Calculations on hexagonal Sr5Pa3O12 (space group P-62m, #189) with r2SCAN meta-GGA yield a formation energy per atom of -3.54 eV per atom. Calculations on orthorhombic Ag6Zn4Al (space group Cmcm, #63) with r2SCAN meta-GGA yield a mean net atomic charge of Ag from Bader analysis of -0.39 e, a mean net atomic charge of Zn from Bader analysis of 0.28 e and a mean net atomic charge of Al from Bader analysis of 1.25 e.